Pd2PtSn (P4/mmm, no. 123) was studied in r2SCAN meta-GGA, where its E_form equals -0.48 eV/atom.
Within r2SCAN meta-GGA, La2SnF8 (C2/m, no. 12) is found to have an E_form of -3.87 eV/atom.
Ag8Zn3In2 (P2/m, no. 10) was studied in r2SCAN meta-GGA, where its E_form equals 0.02 eV/atom.
Within r2SCAN meta-GGA, Li2Y2Ge3 (Cmcm, no. 63) is found to have an E_form of -0.76 eV/atom.
CdNi2TeO6 (R3, no. 146) was studied in r²SCAN+U, where its E_form equals -1.30 eV/atom.
CaMg6Al (Amm2, no. 38) was studied in r2SCAN meta-GGA, where its E_form equals 0.01 eV/atom.
Zr6IrAu (I4/mmm, no. 139) was studied in r2SCAN meta-GGA, where its E_form equals -0.39 eV/atom.
Ni3Co3S8 (R-3m, no. 166) was studied in r2SCAN meta-GGA, where its E_form equals -0.49 eV/atom.
Within r²SCAN+rVV10, Ba3Pr2UAs6 (C2/m, no. 12) is found to have an E_form of -1.40 eV/atom.
CaLa3In2 (Pmma) was studied in r2SCAN meta-GGA, where its E_form equals -0.53 eV/atom.
YAgSn (P-62m) was studied in r2SCAN meta-GGA, where its E_form equals -0.65 eV/atom.
C12H10N2S2 (P2_1, no. 4) was studied in r²SCAN+rVV10, where its E_form equals 0.08 eV/atom.
Within r2SCAN meta-GGA, Y2NiRh3As4 (P-4m2, no. 115) is found to have an E_form of -0.89 eV/atom.
Within r2SCAN meta-GGA, Sr8Rh3NbO16 (I-42m, no. 121) is found to have an E_form of -2.50 eV/atom.
Sb3As2 (R-3m, no. 166) was studied in r²SCAN+rVV10, where its E_form equals 0.07 eV/atom.
MgNi(OH)2Cl2 (P3m1) was studied in r²SCAN+U+rVV10, where its E_form equals -1.57 eV/atom.
Ta4Mn2N (Fd-3m) was studied in r2SCAN meta-GGA, where its E_form equals -0.50 eV/atom.
Y3In (Pm-3m, no. 221) was studied in r2SCAN meta-GGA, where its E_form equals -0.34 eV/atom.
Mn2S3 (P-31c) was studied in r2SCAN meta-GGA, where its E_form equals -0.88 eV/atom.
Ag3CuS2 (I41/amd) was studied in r2SCAN meta-GGA, where its E_form equals -0.13 eV/atom.
Within r2SCAN meta-GGA, LaFeSiN (P4/nmm, no. 129) is found to have an E_form of -1.02 eV/atom.
Ba2Ga7Si (P-4m2, no. 115) was studied in r2SCAN meta-GGA, where its E_form equals -0.45 eV/atom.
Within r2SCAN meta-GGA, Ag6InSb (Pmm2, no. 25) is found to have an E_form of 0.00 eV/atom.
Within r2SCAN meta-GGA, Y7Pd2Pt2 (Imm2, no. 44) is found to have an E_form of -0.83 eV/atom.